Simulation summary

Crystal, Symmetry, System, Functional, Remark, Result
Cl-terminated m-HfO2(-111) (9.2 Cl nm⁻²), -, "reaction Hf(HCOO)3* + Cl* + HCOOH(g) → Hf(HCOO)4* + HCl(g) at a top Hf atom (originally bonded to 4 O and 3 Cl), in-plane supercell area: 1.31 nm2", HSE06-D3(BJ)//r2SCAN+rVV10, not checked against measurements; includes the strain of a crowded layer; may include a rearrangement of the surface, reaction energy of the ligand's uptake -0.71 eV
subsurface interstitial O under the Si-terminated Mo3Si(110) surface, -, "the most weakly bound atom of an adsorbed layer of 4.4 O atoms/nm² (3 per cell), with the others left on the surface, most stable site 2.15 to 4.3 Å deep", RPBE on rescaled rev-vdW-DF2 geometries, the same calculation in rev-vdW-DF2 missed its lab check on pure metals, relative energy (on-surface oxygen taken as zero) 3.40 eV
Ge-Si bond breaking by H2O in the water-solvated GeH3-SiH3 cluster model of SiGe, -, "direct reaction in pure water with 3 more waters included explicitly, no intermediate adduct", r2SCAN-D4/SMD//B3LYP-D4, this method missed its lab check; ωB97M-V's barriers for Ge and SiGe are far above those from measured etch rates, "overall free-energy barrier ΔG‡ (25 °C, largest climb from the reactants or any earlier minimum) 195.5 kJ/mol; log10 of the Eyring rate constant per bond (s⁻¹) in pure water at 25 °C -21.5"
gas-phase oxidative addition Pt(CH3)2(cod) + SiH2Cl2 → PtH(SiHCl2)(CH3)2(cod), -, "cod: 1,5-cyclooctadiene", ωB97M-V//ωB97X-D3(BJ), -, Eckart tunnelling correction κ for the highest-energy TS at 100 °C 1; Eckart tunnelling correction κ for the highest-energy TS at 200 °C 1; Eckart tunnelling correction κ for the highest-energy TS at 300 °C 1; Eckart tunnelling correction κ for the highest-energy TS at 400 °C 1
glassy InGaZnO4, -, "H atom (neighbours Zn at 1.70 Å (which has 4 O), Ga at 1.86 Å (5 O); nearest O at 2.43 and 2.57 Å) at interstitial H (charge -1; as H on metal; nearest metals Zn at 1.7 Å, Ga at 1.9 Å, In at 3.0 Å, In at 3.3 Å and Zn at 3.4 Å)", r2SCAN meta-GGA, "such values missed their lab check, which had only other elements; a learned potential made the glass; usually not the lowest form at this charge", nuclear quadrupole coupling constant C_Q of ²H 0.037 MHz; asymmetry η_Q of the quadrupole coupling tensor 0.86
amorphous In-Ga-Zn oxide (In:Ga:Zn = 4:2:3), -, "O atom (bonded to 1 In and 2 Ga; 2.10 Å from the defect) at an O vacancy holding two H (charge +2; as one H on metal and a hydroxyl; the missing O was bonded to 3 In; nearest metals In at 2.1 Å, In at 2.5 Å, Zn at 2.8 Å, In at 2.9 Å and Zn at 3.4 Å)", r2SCAN meta-GGA, "not checked against measurements; a learned potential made the glass; without the cell's charged background, about 0.2 eV higher per unit of positive charge; with the core hole its sign may differ", initial-state chemical shift of the O 1s binding energy from its mean in the defect-free film 0.11 eV; initial-state oxygen 1s core-electron binding energy minus that of the same atom without the defect 0.11 eV
"SiC (4H polytype, (0001) surface, each top Si singly H-terminated)", -, "etch step (*C)3SiF + HF(g) → (*C)2SiF2 + *CH (HF breaking the Si-C back bond), lateral cell size: 0.98 nm²", transition-state theory on HSE06-D3(BJ)//r2SCAN+rVV10 with a ωB97M-V cluster correction, r2SCAN+rVV10 missed its lab check on barriers; on the hexagonally stacked one of this polytype's two terraces, common logarithm of the rate in s⁻¹ per empty site for crossing the barrier from the gas at 1 Torr and 25 °C -37.7; common logarithm of the rate in s⁻¹ per empty site for crossing the barrier from the gas at 1 Torr and 250 °C -20.5; common logarithm of the rate in s⁻¹ per empty site for crossing the barrier from the gas at 1 Torr and 600 °C -11.3; log₁₀ of the surface reaction rate constant k (s⁻¹) from the adsorbed state at 25 °C -32.1; log₁₀ of the surface reaction rate constant k (s⁻¹) from the adsorbed state at 250 °C -13.5
the gas-phase dissociative electron attachment e⁻ + Si2H5(NiPr2) → SiH3SiH2N(CH(CH3)2)CHCH3⁻ (rearranged) + CH3, -, parent molecule: (diisopropylamino)disilane, ωB97M-V//ωB97X-D3(BJ), not checked against measurements, minimum energy thermochemically required for the reaction at 0 K 2.09 eV
ZrO2 (Pca2₁), -, "(011) film, ε_xx = ε_yy = +2%", r2SCAN+rVV10, not checked against measurements, "one third of the trace of the static dielectric tensor at fixed strain 27.4; static dielectric constant normal to the film at fixed strain 28.8; tr(ε_∞)/3 5.05; ε_11^S (static, a = long axis) 22.6; static dielectric tensor component ε_22 at constant strain 29.1; static dielectric constant along the polar c axis at fixed strain 30.3"
gaseous TiCl3(OMe), -, name: trichloro(methoxo)titanium, CCSD(T)//ωB97X-D3(BJ), not checked against measurements, vertical ionisation energy (VIE) 11.26 eV; AIE 10.79 eV; vertical electron affinity 1.37 eV
Al3Ni, "Pnma, #62", Ni-rich by 0.2 at.%, RPBE + transition-state theory with r2SCAN vibrations, the same calculation in r2SCAN missed its lab check on diffusion in compounds; leaves out a mechanism that could be faster; a lower path may exist, "local Arrhenius slope at 300 °C, as an activation energy, of the net-transport (not tracer) diffusivity of Al in the a direction 1.63 eV; log10 D_Al (cm²/s) at 100 °C, ∥ a, net transport, not tracer -24.1; log10 D_Al (cm²/s) at 300 °C, ∥ a, net transport, not tracer -16.4; log10 D_Al (cm²/s) at 400 °C, ∥ a, net transport, not tracer -14.3"
aqueous [Zr(H3SiO4)(OH)(H2O)6]²⁺, -, "dodecahedral, singlet, ligand bound by 1 O, protonated at O ×3; ligand, in any protonation state: silicate", ωB97M-V/SMD//B3LYP-D4 with no outer waters, -, WBI between Zr and the ligand's donor O 0.79; Zr-OH bond order (Wiberg) 0.90; minimum Zr–water Wiberg bond order 0.29; maximum zirconium–water bond order (Wiberg) 0.34
reaction Ru(dmbd)* + O* → Ru* + CH3C(CH2)C(CH3)CH2O* on Ru(10-15), -, "dmbd: 2,3-dimethylbutadiene", harmonic transition-state theory on r2SCAN+rVV10//rev-vdW-DF2, "the same calculation in rev-vdW-DF2 missed its lab check on barriers; the saddle is only one stage's, and another may be higher; DFT didn't follow the whole path", base-10 logarithm of the per-site forward rate constant in s⁻¹ at 200 °C and unit coverages -14.2; base-10 logarithm of the per-site forward rate constant in s⁻¹ at 300 °C and unit coverages -9.4; base-10 logarithm of the per-site forward rate constant in s⁻¹ at 400 °C and unit coverages -6.0; base-10 logarithm of the per-site reverse rate constant in s⁻¹ at 300 °C and unit coverages 2.2
amorphous In-Ga-Zn oxide (In:Ga:Zn = 5:1:6), -, "Zn atom (bonded to 5 O; to 4 O without the defect; 2.52 Å from the defect) at interstitial H (charge -1; as a hydroxyl; nearest metals Zn at 2.4 Å, Zn at 2.5 Å, In at 2.5 Å, Zn at 2.5 Å and In at 2.9 Å)", r2SCAN meta-GGA, "not checked against measurements; a learned potential made the glass; metals trap two of the electrons, and in HSE06 such forms are almost never as stable as charge +1; includes a lasting rearrangement of the glass; without the cell's charged background, about 0.2 eV higher per unit of positive charge; with the core hole its sign may differ", initial-state chemical shift of the Zn 1s binding energy from its mean in the defect-free film 0.13 eV; initial-state zinc 1s core-electron binding energy minus that of the same atom without the defect 0.36 eV
CoSi, "P213, #198", "free-standing wire, 0.81 nm across and running along [110],, 30-atom Co15Si15 repeat unit", RPBE on rescaled r2SCAN geometries, not checked against measurements, "energy ΔE above the bulk crystalline phase (T = 0 K) 0.711 eV per atom; energy relative to bulk, normalised to the nominal surface area (T = 0 K) 2.11 J/m^2"
"initially bare anatase TiO2(101), after replacing 2.6 O per nm² by 2 F each", -, "removal of one surface atom as TiF4(g), 1.16 nm² cell", HSE06//r2SCAN+rVV10, not checked against measurements; an upper bound, "ΔE_removal at the most favorable site found, with any ligands drawn from the surface 2.78 eV"
aqueous cleavage of the Si-O bond of Si(OH)2F-OSiH3 (a cluster model of SiO2) by water (helped by acetic acid), -, "with 3 extra explicit water molecules and 1 M etchant, via an associative route", B3LYP-D4/C-PCM, this method missed its lab check, ΔG at 25 °C from the lower to the upper of the two points defining the ωB97M-V barrier 57.0 kJ/mol
electron-induced heterolysis SiH2(OH)2 → SiH2(OH)⁺ + OH⁻ in the gas phase, -, -, B2GP-PLYP-D3(BJ)//ωB97X-D3(BJ), not checked against measurements, minimum energy thermochemically required for the reaction at 0 K 11.06 eV
"Cl atom transfer from adsorbed NbCl5 to the Si-terminated NbSi2(10-12) surface, leaving NbCl4*", -, -, harmonic transition-state theory on RPBE//rev-vdW-DF2, the surface itself rearranges; it probably has a faster way to split, log10(k_f/s⁻¹) at 200 °C 9.7; log10(k_f/s⁻¹) at 300 °C 10.3; log10(k_f/s⁻¹) at 400 °C 10.8; base-10 logarithm of the per-site reverse rate constant in s⁻¹ at 300 °C and unit coverages 3.9; reactive sticking coefficient at 300 °C (log10) -1.2
AlSb, -, "antimony vacancies, q = +3, no scattering by free electrons or holes", HSE06 (partly with r2SCAN force constants) + T-matrix and Boltzmann transport, the same calculation in r2SCAN missed its lab check on dopants that give free carriers; the defect's scattering is probably a little low; a lower structure may have been missed; this charge state may not be the stable one, defect concentration at which κ_latt(300 K) is 10% below its defect-free value 1.4e+18 per cm³; defect concentration at which κ_latt(300 K) is 50% below its defect-free value 1.6e+19 per cm³
a-In–Ga–Zn–O with cation ratio In:Ga:Zn = 5:1:3, -, "Zn atom (bonded to 4 O; 2.60 Å from the defect) at interstitial H (charge -1; as a hydroxyl; nearest metals Zn at 2.6 Å, In at 2.8 Å, In at 2.9 Å, In at 3.1 Å and In at 3.1 Å)", r2SCAN meta-GGA, "such values missed their lab check; a learned potential made the glass; metals trap two of the electrons, and in HSE06 such forms are almost never as stable as charge +1; includes a lasting rearrangement of the glass", ⁶⁷Zn quadrupole coupling constant (C_Q) 26.0 MHz; asymmetry η_Q of the quadrupole coupling tensor 0.85
a-In–Ga–Zn–O with cation ratio In:Ga:Zn = 1:1:4, -, "O atom (bonded to 2 In and 1 Ga; 2.98 Å from the defect) at interstitial H (charge +1; as a hydroxyl; nearest metals Zn at 2.5 Å, Zn at 2.5 Å, In at 2.6 Å, Zn at 2.7 Å and In at 2.7 Å)", LAK on r2SCAN geometries, such values missed their lab check; a learned potential made the glass; includes a lasting rearrangement of the glass, C_Q(¹⁷O) 3.66 MHz
gaseous Sn(SiH3)3, -, name: tris(silyl)tin, B2GP-PLYP-D3(BJ)//ωB97X-D3(BJ), not checked against measurements, vertical ionisation energy (VIE) 7.40 eV; AIE 6.73 eV; vertical electron affinity 1.71 eV; adiabatic EA 2.54 eV; vertical electron detachment energy of the anion 3.32 eV
outward O diffusion at Pd(100), -, "1.6 at./nm² of O, subsurface-to-surface migration between the most stable sites, starting depth up to 2.15 Å", r2SCAN+rVV10 + harmonic transition-state theory on rescaled rev-vdW-DF2 geometries and vibrations, -, log10 k (k in s⁻¹) at 200 °C 12.4; log10 k (k in s⁻¹) at 300 °C 12.5; log10 k (k in s⁻¹) at 400 °C 12.6
a-In–Ga–Zn–O with cation ratio In:Ga:Zn = 3:1:2, -, "O atom (bonded to 2 In, 1 Ga and 1 Zn; to 1 In and 3 Zn without the defect; 3.54 Å from the defect) at interstitial H (charge -1; as a hydroxyl; nearest metals Ga at 2.3 Å, In at 2.7 Å, In at 2.7 Å, Zn at 3.1 Å and In at 3.2 Å)", LAK on r2SCAN geometries, "such values missed their lab check; a learned potential made the glass; metals trap two of the electrons, and in HSE06 such forms are almost never as stable as charge +1; includes a lasting rearrangement of the glass", C_Q(¹⁷O) 1.87 MHz
rebonded SB steps on clean Si(001)-(2×1), -, "reaction SiH2Cl2(g) → SiHCl2* + H* (dissociative adsorption) at the two atoms of the upper terrace's last dimer (bare Si and bare Si), 4.73 nm² simulation cell", r2SCAN+rVV10, "this method missed its lab check on barriers; the steps were kept buckled, though a level form with spins is lower in some methods", "transition-state energy relative to the adsorbed state 0.36 eV; transition-state energy relative to the separated reactants -0.14 eV; reverse reaction barrier 2.08 eV; overall activation energy, largest rise from any state to a later one 0.36 eV"
a-In–Ga–Zn–O with cation ratio In:Ga:Zn = 1:2:1, -, "O atom (bonded to 2 In and 1 Ga at 1.90 to 2.25 Å), quenched structure 3, no defects", r2SCAN with semicore states, such values missed their lab check; a learned potential made the glass, C_Q(¹⁷O) 4.81 MHz
beta-Si3N4, -, "B-Hf pair (B_Si–Hf_Si), charge -1, C1 but nearly Cs symmetry, local vibrational mode: the 2nd highest of 3, in a phonon gap", HSE06 at r2SCAN's lattice, "its lab check passed, but had no case like this", harmonic vibrational wavenumber 821 cm^-1
fragmentation pathway [CF3CH2OCF2CHF2]⁺ → CHF2CFOCH2CF3 + [F]⁺ (gas phase), -, "parent molecule: 1,1,2,2-tetrafluoroethyl 2,2,2-trifluoroethyl ether", ωB97M-V//ωB97X-D3(BJ), not checked against measurements, ΔE of dissociation at 0 K 11.63 eV
reaction Ti(N(CH3)2)* → Ti(CH3NCH2)* + H* on N/Ti-terminated TiN(100), -, -, optB88-vdW//rev-vdW-DF2, "the same calculation in rev-vdW-DF2 missed its lab check; the barrier may be too low, as DFT didn't follow the whole path; the top lies below the separated reactants or products", transition-state energy relative to the adsorbed reactant 0.50 eV
amorphous W50Si20N30 with one added Ir atom, -, "largest-void insertion with ionic relaxation, mean of the per-site values", RPBE on r2SCAN geometries, not checked against measurements; a learned potential made the glass, dissolution energy relative to bulk Ir 0.37 eV
the aqueous cleavage of the Si-H bond of Si(OSiH3)3-H (a cluster model of silicon's native oxide) by HO2⁻ (keeping its O-O bond), -, "3 further explicit waters, etchant at 1 mol/L, associative path", r2SCAN-D4/SMD//B3LYP-D4, this method missed its lab check, "overall free-energy barrier ΔG‡ (25 °C, largest climb from the reactants or any earlier minimum) 36.1 kJ/mol; log10 of the pseudo-first-order Eyring rate constant per bond in s⁻¹ at 25 °C and 1 mol/L etchant 6.5"